Simulation summary

| formula | space group | system | theory | out-of-plane strain ε$_⊥$ for the (0001) orientation [%] |
|---|---|---|---|---|
| Co$_7$NiSi$_8$ | R3 | +0.75% biaxial strain in the (0001) plane | DFT-PBEsol | -0.548 |
| Mo$_2$S$_3$Se | P3m1 | -1.5% biaxial strain in the (0001) plane | PBE+D3(BJ) | 0.545 |
| HfMoN2 | P-6m2 | +2% biaxial strain in the (0001) plane | DFT-PBE | -1.582 |
| MgZn5O6 | P3m1 | +2% biaxial strain in the (0001) plane | DFT-PBE | -1.971 |
| Bi2Te2Se | R-3m | -1.5% biaxial strain in the (0001) plane | PBE+D3(BJ) | 1.671 |
| 18R-zinc sulphide | R3m | +1.5% biaxial strain in the (0001) plane | DFT-PBE | -0.859 |
| Ti4C3N | R-3m | -2.25% biaxial strain in the (0001) plane | DFT-PBE | 1.160 |
| epsilon-indium monoselenide | - | -1% biaxial strain in the (0001) plane | PBE+D3(BJ) | 0.743 |
| CdCl$_2$ (cadmium chloride) | R$\bar{3}$m | +3% biaxial strain in the (0001) plane | PBE+D3(BJ) | -3.077 |
| 1T-NbSe2 | P-3m1 | -1.5% biaxial strain in the (0001) plane | PBE+D3(BJ) | 0.762 |
| Ba2CuO2Cl | R-3m | -1% biaxial strain in the (0001) plane | DFT-PBEsol | 1.036 |
| Be$_2$YNbSi$_2$ | P$\bar{3}$m1 | -1% biaxial strain in the (0001) plane | DFT-PBEsol | 0.678 |